Computed values

DFT-r2SCAN run on amorphous oxide with a metal composition of In:Ga:Zn = 1:4:1, O atom (bonded to 1 In and 2 Ga; 3.26 Å from the defect) at interstitial H (charge -1; as a hydroxyl; nearest metals Ga at 2.5 Å, Ga at 2.6 Å, In at 2.8 Å, Ga at 2.8 Å and Ga at 3.6 Å) (remark: such values missed their lab check; a learned potential made the glass; metals trap two of the electrons, and in HSE06 such forms are almost never as stable as charge +1) finished: quadrupole coupling C_Q of ¹⁷O = 5.28 MHz, field-gradient asymmetry η = 0.52